Simulation summary

orthorhombic Ti$_{2}$Mo$_{2}$CN(100) surface [No. 44], 8.4 Å slab / PET-OMat-S (machine-learned potential) / surface energy σ 1.90 J/m^2